DFT results

formula & space group & case & functional & remark & result & measured \\
\hline
B1 HfN & - & - & PW91 & - & D(E) averaged from about 0.4 eV below to about 0.4 eV above E_F 0.297 states/eV per atom & - \\
rock salt GeC & - & (001) face, 4.3 Å thick & DFT-PBEsol & - & WF 4.7 eV & - \\
triclinic Mg6ZnCdS8 & P-1 & - & DFT-r2SCAN & - & formation enthalpy -1.4 eV per atom & - \\
monoclinic MoSSe & Cm & - & rev-vdW-DF2 & - & calculated direct band gap 1.326 eV & - \\
tetragonal Ti2CO2 & I-4m2 & - & optB88-vdW & - & calculated E_g 1.0 eV & - \\
cubic GaAs & - & - & HSE06@PBE & - & calculated direct band gap 0.769 eV & band gap = 1.43 eV (sphalerite, at Γ) \\
monoclinic TiPt2S2Se4 & Cm & 2D sheet, thickness of 2 layers & r²SCAN+D3(BJ) & - & electron band mass 1.01 m0 & - \\
low cristobalite (SiO2) & - & (100) face, 12.6 Å thick & PBE+D3(BJ) & - & VBM depth below vacuum 6.8 eV & SiO2 (amorphous): ionisation energy = 9.4 eV \\
rhombohedral Sn3S2Se4 & R3 & 2D sheet, thickness of 2 layers & r²SCAN+rVV10 & doubtful & E_vac − E_CBM 5.4 eV & - \\
body-centered cubic Ag3PO4 & - & - & DFT-PBE & - & formation enthalpy -1.1 eV per atom & formation enthalpy = -990 kJ/mol, or -1.28 eV/atom (cubic, 298 K) \\
tetragonal Li2CaSi & P4/mmm & (110) face, 5.0 Å thick & PBEsol+D3(BJ) & - & calculated E_g 0.0 eV & - \\
orthorhombic In2NAs & Pmn2_1 & (100) face, 3.9 Å thick & PBE+D3(BJ) & doubtful: it includes the strain energy of another functional's geometry & surface formation energy 0.5 J/m2 & - \\
rhombohedral KO3Br & R3m & K-site Ba, Ba doping level: 25% & DFT-r2SCAN & - & average bond length at the dopant site (9 nearest neighbors) 2.938 Å; relative variation of the volume per atom -3.987 % & - \\
cubic Al4Sb3N & P-43m & - & DFT-HSE06 & - & calculated E_g 0.0 eV & - \\
VSnS4 & C2/m & sheet, 1 layer & PBE+D3(BJ) & - & net magnetic moment μ 0.1 μB/atom & - \\
orthorhombic Ta4HfNbC6 & Cmmm & - & DFT-PBE & - & formation enthalpy -0.7 eV per atom & - \\
rhombohedral CSi3 & R-3 & - & DFT-r2SCAN & doubtful: the cells may differ in a second way, such as a distortion that only some of them made, so their differences needn't come from the stated change & density ρ 2.966 g/cm³; cell parameter a 8.222 Å; c 5.523 Å & - \\
hexagonal Hf2Ti2AlN3 & P6_3/mmc & - & SCAN & - & D(E) averaged from about 0.4 eV below to about 0.4 eV above E_F 0.264 states/eV per atom & - \\
monoclinic In2Ag5AuO4 & Pm & - & DFT-PBE & - & density ρ 7.103 g/cm³; mean nearest-neighbour distance 2.112 Å; cell parameter a 4.834 Å; unit-cell edge length b 7.820 Å; c 6.370 Å; cell angle beta (conventional cell) 90.29 degrees & - \\
cubic BaPbSn2O6 & Fm-3m & - & DFT-PBEsol & doubtful & calculated E_g 1.0 eV & - \\
tetragonal Al5As4Sb & I-4m2 & - & MACE-MPA-0 (machine-learned potential) & - & cell volume per atom 24 Å³/atom & - \\
hexagonal diamond Sn & P6_3/mmc & (10-10) face, H-passivated thin film, t = 4.0 Å & DFT-PBE & - & E_vac − E_CBM 3.7 eV & - \\
SrSnP & - & (100)-cut slab, ca. 9 Å thick, in the ordered crystal's own setting, outermost Sn sites occupied by Al & DFT-PBEsol & - & calculated E_g 0.0 eV & - \\
Ga8Te2SeS5 & P3m1 & - & PBE+D3(BJ) & - & cell volume per atom 24 Å³/atom & - \\
rhombohedral Cd2SSe & R3m & (11-20) face, 4.3 Å thick & DFT-PBE & - & E_vac − E_CBM 3.9 eV & - \\
orthorhombic Zr6CN5 & Cmmm & (010) face, 13.7 Å thick & DFT-PBEsol & - & WF 2.4 eV & - \\
wurtzite ZnSe & P63mc & (10-10) surface, 10.5 Å film & DFT-HSE06 & - & calculated direct band gap 2.698 eV & bulk ZnSe (wurtzite, P63mc): band gap = 2.83 eV (300 K) \\
tetragonal YSc4N5 & I4/mmm & neutral N vacancy (next to 5 Sc and 1 Y), 50-atom cell, chemical potentials of the pure elements & MACE-MPA-0 (machine-learned potential) & - & defect formation enthalpy ΔH_f 2.9 eV & - \\
GeSi2C2Sn & P3m1 & neutral H interstitial, 24-atom cell & DFT-PBE & - & D(E) averaged from about 0.4 eV below to about 0.4 eV above E_F 0.084 states/eV per atom & - \\
hexagonal FeVTe4 & P-6m2 & - & rev-vdW-DF2 & - & D(E) averaged from about 0.4 eV below to about 0.4 eV above E_F 0.670 states/eV per atom; spin polarization ratio near the Fermi energy -21.31 %; maximum site-projected spin moment 1.648 μB & - \\
tetragonal Rb2KTaO8 & I-42m & - & DFT-PBEsol & - & cell parameter a 7.002 Å; c 7.780 Å & - \\
ThAl3 & P63/mmc & - & MACE-MPA-0 (machine-learned potential) & - & cell volume per atom 21 Å³/atom & - \\